Simulation summary

Ag₇Zn₂Ga₃ (No. 10)
functional: r²SCAN
formation energy: 0.06 eV per atom